First-principles data

Within MACE-MPA-0 (machine-learned potential), Pb2CuO4 in I4/mmm is found to have a minimum optical phonon frequency ω_min at the Γ point (imaginary modes negative) of -72.96 1/cm.
CaLa2Ga3 in P4/mmm (under uniaxial strain of +2.4% in the [001] direction) was studied in HSE06, where its minimum optical phonon frequency ω_min at the Γ point (imaginary modes negative) equals 59.71 1/cm.